Computed values

r2SCAN run on Sc3Al2B2 (Cmmm) finished: volume = 15.1 Å^3/atom